Calculated properties

RhCo3 (Cmmm)
functional: PBE
DOS within ~0.2 eV of EF: 1.329 states/eV per atom
spin polarization near EF: -58.99 %
maximum spin magnetic moment on a single atom: 1.852 Bohr magnetons

ScGaAl2P4 (P4/mmm), +2% biaxial strain parallel to (001)
functional: MS2
DOS within ~0.2 eV of EF: 0.264 states/eV per atom

Ta4GeC3 (P-43m)
functional: WC
DOS within ~0.2 eV of EF: 0.364 states/eV per atom

CoIr2Si6 (P-3m1), +2% uniaxial strain along [1-100], other dimensions held
functional: vdW-DF
DOS within ~0.2 eV of EF: 0.346 states/eV per atom

CuBr2 (copper(II) bromide) (P4/mmm)
functional: LDA
remark: doubtful
DOS within ~0.2 eV of EF: 0.615 states/eV per atom

Ni2Co3Al5 (P-6m2)
functional: LDA
DOS within ~0.2 eV of EF: 0.946 states/eV per atom
spin polarization near EF: -59.02 %
maximum spin magnetic moment on a single atom: 1.728 Bohr magnetons

Mo2Cr2CN3 (P3m1)
functional: PBE
remark: doubtful
DOS within ~0.2 eV of EF: 0.479 states/eV per atom

WPBr (P-6m2), on the lattice of WAsBr
functional: PBE+D3(BJ)
DOS within ~0.2 eV of EF: 0.877 states/eV per atom

NbMoN2 (Pmm2), -3.6% biaxial strain in the (001) plane
functional: PBEsol
DOS within ~0.2 eV of EF: 0.359 states/eV per atom
strain-induced change in total energy: 72.17 meV per atom
average in-plane stress (tensile positive): -32.51 GPa

TiCrP (P-62m)
functional: LAK
DOS within ~0.2 eV of EF: 0.477 states/eV per atom

In3CuSn (Cm)
functional: PBE
DOS within ~0.2 eV of EF: 0.418 states/eV per atom

body-centered cubic titanium, pressure: 2 GPa
functional: r2SCAN
DOS within ~0.2 eV of EF: 2.164 states/eV per atom
average band velocity magnitude at EF: 3.071 10⁵ m/s
enthalpy relative to the P6/mmm phase: 155.3 meV per atom

AgGaSeTe (Cm), -1.6% strain applied along the [001] axis
functional: r2SCAN
DOS within ~0.2 eV of EF: 0.353 states/eV per atom
average band velocity magnitude at EF: 6.731 10⁵ m/s

Sn2C3 (R3m)
functional: SCAN
DOS within ~0.2 eV of EF: 0.152 states/eV per atom

SrHfP2 (R-3m), pressure: 1 GPa
functional: PBEsol
DOS within ~0.2 eV of EF: 0.156 states/eV per atom
average band velocity magnitude at EF: 6.046 10⁵ m/s

PbRuO3 (Pm-3m)
functional: r2SCAN
DOS within ~0.2 eV of EF: 0.274 states/eV per atom
spin polarization near EF: -52.84 %
maximum spin magnetic moment on a single atom: 1.179 Bohr magnetons